{"compound": "LaPt4Si12", "space_group": "Im-3", "method": "r2SCAN meta-GGA", "remark": "metallic, and in good metals electrons carry most of the heat", "bulk over shear modulus": 8.10, "longitudinal sound speed [km/s]": 4.83, "transverse sound speed [km/s]": 1.57, "mean sound speed [km/s]": 1.79, "Debye temperature [K]": 206, "minimum lattice thermal conductivity [W/(m K)]": 0.66}
{"compound": "Sr2CuHfS5", "space_group": "Cmc21, No. 36", "method": "r2SCAN meta-GGA", "remark": "metallic, and in good metals electrons carry most of the heat", "bulk over shear modulus": 1.92, "longitudinal sound speed [km/s]": 4.36, "transverse sound speed [km/s]": 2.42, "mean sound speed [km/s]": 2.69, "Debye temperature [K]": 285, "minimum lattice thermal conductivity [W/(m K)]": 0.65}